| compound | symmetry | case | functional | result |
|---|---|---|---|---|
| cubic indium oxide | - | Zr_In defect, C2-symmetric In site, charge +1 | PBEsol | distance between Zr and its 2 nearest O neighbours 2.07 angstrom; stretching force constant between zirconium and each of its 2 nearest oxygen atoms 6.7 eV/Å²; distance from Zr to each of its 3rd to 4th closest O neighbors 2.09 angstrom; spring constant for stretching between zirconium and the 3rd to 4th closest oxygen atoms 6.2 eV/Å²; Zr–O distance (5th to 6th nearest O atoms) 2.19 angstrom; radial spring constant between zirconium and the 5th to 6th closest oxygen atoms 3.3 eV/Å² |
| alpha-alumina | R3̄c | Zr_Al defect, charge +1 | HSE06 | distance between Zr and its 3 nearest O neighbours 1.97 angstrom; stretching force constant between zirconium and each of its 3 nearest oxygen atoms 16.2 eV/Å²; Zr–O distance (4th to 6th nearest O atoms) 2.14 angstrom; radial spring constant between zirconium and the 4th to 6th closest oxygen atoms 5.2 eV/Å² |
| corundum-type gallium oxide | - | Zr_Ga defect, charge +1 | PBEsol | distance between Zr and its 3 nearest O neighbours 2.01 angstrom; stretching force constant between zirconium and each of its 3 nearest oxygen atoms 11.9 eV/Å²; Zr–O distance (4th to 6th nearest O atoms) 2.16 angstrom; radial spring constant between zirconium and the 4th to 6th closest oxygen atoms 4.3 eV/Å² |
| ZnInGaO₄ (indium gallium zinc oxide) | R3m | Zr_Ga defect, ordered model, charge +1 | r²SCAN | distance between Zr and its 3 nearest O neighbours 2.00 angstrom; stretching force constant between zirconium and each of its 3 nearest oxygen atoms 13.9 eV/Å²; Zr–O distance (4th to 5th nearest O atoms) 2.07 angstrom; radial spring constant between zirconium and the 4th to 5th closest oxygen atoms 7.5 eV/Å² |